First-principles data

* cubic scandium mercury oxide Sc2Hg2O in Fd-3m: r2SCAN+rVV10 highest nuclear quadrupole resonance frequency of ⁴⁵Sc 13.33 MHz
* Sc2Mg2O in Fd-3m: r2SCAN+rVV10 highest nuclear quadrupole resonance frequency of ⁴⁵Sc 12.54 MHz